Calculated properties

## one N atom replacing one O atom in a-InGaZnO$_{4}$ at a reduced density of 5.24 g/cm³, at an O site originally bonded to Ga at 1.87 Å, In at 2.11 Å, In at 2.15 Å
r2SCAN meta-GGA results
remark: a learned potential made the glass; not checked against measurements, and a related check on crystals missed; a single hole may be bound too weakly; one site in one model
effective electron–electron correlation energy U: -0.05 eV